Calculated properties

am-In2O3, O atom (neighbours In at 2.07 Å (which has 5 O), In at 2.12 Å (5 O), In at 2.17 Å (6 O), In at 2.29 Å (5 O); 2.72 Å from the defect) at interstitial H (charge -1; as H on metal; nearest metals In at 1.7 Å, In at 3.1 Å, In at 3.1 Å, In at 3.2 Å and In at 3.5 Å) / HSE06 ΔSCF on r2SCAN geometries (remark: not checked against measurements; a learned potential made the glass; usually not the lowest form at this charge; includes a lasting rearrangement of the glass; without the cell's charged background, about 0.2 eV higher per unit of positive charge) / O 1s BE shift vs. mean O BE of the defect-free film -0.32 eV
amorphous InZnO_x (In/Zn = 2/1), O atom (of a hydroxyl; neighbours Zn at 1.98 Å (which has 4 O), In at 2.23 Å (6 O), In at 2.27 Å (6 O); H at 0.969 Å; 0.97 Å from the defect) at an O vacancy holding two H (charge +2; as one H on metal and a hydroxyl; the missing O was bonded to 3 In and 1 Zn; nearest metals In at 2.1 Å, In at 2.1 Å, In at 2.6 Å, Zn at 2.9 Å and In at 3.2 Å) / HSE06 ΔSCF on r2SCAN geometries (remark: a learned potential made the glass; without the cell's charged background, about 0.2 eV higher per unit of positive charge) / O 1s BE shift vs. mean O BE of the defect-free film 2.05 eV
amorphous In-Zn oxide (In:Zn = 1:2), O atom (of a hydroxyl; neighbours Zn at 2.07 Å (which has 5 O), In at 2.25 Å (5 O), In at 2.26 Å (4 O); H at 0.993 Å; 0.99 Å from the defect) at interstitial H (charge -1; as a hydroxyl; nearest metals Zn at 2.4 Å, Zn at 2.4 Å, Zn at 2.4 Å, Zn at 2.4 Å and In at 2.5 Å) / LAK ΔSCF on r2SCAN geometries (remark: a learned potential made the glass; it may ionize in a larger cell; metals trap two of the electrons, and in HSE06 such forms are almost never as stable as charge +1; without the cell's charged background, about 0.2 eV higher per unit of positive charge) / O 1s BE shift vs. mean O BE of the defect-free film 1.45 eV
monoclinic HfO2(001) on amorphous SiO2, O atom (bonded to 2 Si at 1.60 to 1.61 Å with an angle of 138°; 5.3 Å from the defect's centre; 4.5 Å into the amorphous SiO2 from the interface) at an O vacancy (charge 0; 2.0 Å into the amorphous SiO2 from the interface) in a stack / PBEsol ΔSCF on HSE06 geometries (remark: atoms' shifts narrowly missed their lab check; one small model of the interface; includes this model's interface dipole) / O 1s XPS peak shift on the binding-energy scale, measured from the mean position inside the defect-free monoclinic-phase HfO2 1.37 eV / frozen-orbital (initial-state) contribution to the O 1s BE shift relative to the mean line of the defect-free monoclinic HfO2 interior -0.28 eV / final-state (screening) contribution to the O 1s binding-energy shift with respect to the mean peak position inside the monoclinic HfO2 without the defect 1.65 eV
bare Pd(111), O atom (bonded to Ru) of intact adsorbed RuO4, coverage 0.95 per nm² / PBEsol ΔSCF on r2SCAN+rVV10 geometries (remark: not checked against measurements; a charge-transfer final state, so the main line may lie higher) / ΔBE(O 1s) vs. O bonded to Ru in RuO4(g) (adsorbate-free surface work function Φ added) -4.76 eV
unstrained Si0.25Ge0.75(001) with an overlayer of SiO2, O atom (bonded to 2 Si at 1.61 to 1.63 Å with an angle of 136°; 3.4 Å from the defect's centre; 1.6 Å into the amorphous SiO2 from the interface) at a Ge dangling bond (backed by two Ge and one Si) (charge 0; spin moment 1 μB; 0.5 Å into the Si0.25Ge0.75 from the interface) in a stack / HSE06 ΔSCF (remark: atoms' shifts narrowly missed their lab check; one small model of the interface; the alloy is an ordered stand-in; the mean of any spin-split line) / O 1s binding energy shift with respect to the same atom without the defect -0.06 eV
SiO2 on polar GaN surfaces, O atom (bonded to 1 Si at 1.61 Å and 1 Ga at 1.83 Å with an angle of 155°; 3.0 Å from the defect's centre; 1.0 Å into the amorphous SiO2 from the interface at the Ga face (0001) of GaN) at a Ga dangling bond (backed by three N) with added Cl (charge 0; 0.1 Å into the amorphous SiO2 from the interface at the Ga face (0001) of GaN) in a stack / r2SCAN ΔSCF on HSE06 geometries (remark: atoms' shifts narrowly missed their lab check; one small model of the interface) / EB − ⟨EB⟩ for O 1s (average taken inside the amorphous SiO2 without the defect) -1.37 eV
rhombohedral LaAlO3, N–Hf defect pair (N_O–Hf_Al), charge 0, atom: O with 1 Al at 1.84 Å, 1 Hf at 2.04 Å and 4 La at 2.47 to 3.05 Å, 2.0 Å from the defect / r2SCAN ΔSCF (remark: such values missed their lab check) / O 1s core-level shift relative to the perfect crystal 0.17 eV / initial-state contribution to the O 1s core-level shift relative to the perfect crystal 0.27 eV / final-state contribution to the O 1s core-level shift relative to the perfect crystal -0.10 eV
HfO2 on Si(001), O atom (bonded to 3 Hf at 2.03 to 2.14 Å; 2.8 Å from the defect's centre; 7.2 Å into the amorphous HfO2 from the interface) at an O vacancy (charge 0; 6.6 Å into the amorphous HfO2 from the interface) in a stack / HSE06 ΔSCF (remark: atoms' shifts narrowly missed their lab check; one small model of the interface) / EB − ⟨EB⟩ for O 1s (average taken inside the amorphous HfO2 without the defect) -0.31 eV
amorphous SiO2 capped with amorphous Al2O3, O atom (bonded to 3 Si at 1.70 to 1.81 Å; 3.6 Å from the defect's centre; 3.6 Å into the amorphous SiO2 from the interface) at an O vacancy (charge +2; 2.9 Å into the amorphous SiO2 from the interface) in a stack / PBEsol ΔSCF on HSE06 geometries (remark: atoms' shifts narrowly missed their lab check; one small model of the interface; includes this model's interface dipole) / EB − ⟨EB⟩ for O 1s (average taken inside the amorphous Al2O3 without the defect) 3.79 eV / O 1s ΔBE (initial-state part, ref. mean BE inside a-Al2O3 without the defect) 3.46 eV / core-hole screening part of the oxygen 1s XPS peak shift from the mean position inside the defect-free amorphous Al2O3 layer 0.33 eV
am-Ga2O3, O atom (of a hydroxyl; neighbours Ga at 1.88 Å (which has 4 O), Ga at 1.96 Å (5 O); H at 0.982 Å; 0.98 Å from the defect) at interstitial H (charge +1; as a hydroxyl; nearest metals Ga at 2.5 Å, Ga at 2.5 Å, Ga at 2.7 Å, Ga at 2.9 Å and Ga at 3.1 Å) / LAK ΔSCF on r2SCAN geometries (remark: a learned potential made the glass; without the cell's charged background, about 0.2 eV higher per unit of positive charge) / O 1s BE shift vs. mean O BE of the defect-free film 1.72 eV
Si0.75Ge0.25(001) channel strained to Si with HfO2/SiO2 as gate dielectric, O atom (bonded to 2 Si at 1.62 to 1.63 Å with an angle of 149°; 2.7 Å from the defect's centre; at the Si0.75Ge0.25/SiO2 interface at the channel's lower face) at a Si dangling bond (backed by two Ge and one O) with added CH3 (charge 0; 1.1 Å into the amorphous SiO2 from the Si0.75Ge0.25/SiO2 interface at the channel's lower face) in a stack / HSE06 ΔSCF (remark: atoms' shifts narrowly missed their lab check; one small model of the interface; the alloy is an ordered stand-in) / O 1s binding energy shift with respect to the same atom without the defect -0.11 eV
amorphous In-Ga-Zn oxide (In:Ga:Zn = 1:2:1), O atom (neighbours Ga at 1.82 Å (which has 4 O), Ga at 1.85 Å (4 O), Zn at 1.97 Å (4 O)), defect-free, quenched sample 5 / LAK ΔSCF on r2SCAN geometries (remark: not checked against measurements; a learned potential made the glass) / O 1s BE shift vs. mean O BE of the defect-free film 0.01 eV
amorphous InGaO_x (In/Ga = 1/1), O atom (neighbours Ga at 1.83 Å (which has 4 O), Ga at 2.01 Å (6 O), In at 2.11 Å (5 O)), defect-free, quenched sample 5 / LAK ΔSCF on r2SCAN geometries (remark: not checked against measurements; a learned potential made the glass) / O 1s BE shift vs. mean O BE of the defect-free film -0.17 eV
amorphous oxide with a metal composition of In:Ga:Zn = 1:3:2, O atom (neighbours Ga at 1.82 Å (which has 4 O), Zn at 2.07 Å (4 O), Zn at 2.15 Å (5 O), In at 2.22 Å (5 O); 3.13 Å from the defect) at an O vacancy holding one H (charge -1; as H on metal; the missing O was bonded to 2 Ga and 2 Zn; nearest metals Ga at 1.8 Å, Zn at 2.2 Å, Ga at 2.4 Å, Zn at 3.3 Å and Ga at 3.6 Å) / r2SCAN ΔSCF (remark: not checked against measurements; a learned potential made the glass; metals trap two of the electrons, and in HSE06 such forms are almost never as stable as charge +1; without the cell's charged background, about 0.2 eV higher per unit of positive charge) / O 1s BE shift vs. mean O BE of the defect-free film -0.91 eV
alpha-Al2O3 [R-3c], Hf on Al's site next to Zr on Al's site, charge -2, atom: O with 2 Al at 1.73 to 1.78 Å, 1 Hf at 2.11 Å and 1 Zr at 2.13 Å, 2.1 Å from the defect / PBEsol ΔSCF on r2SCAN geometries (remark: such values missed their lab check) / O 1s core-level shift relative to the perfect crystal -1.74 eV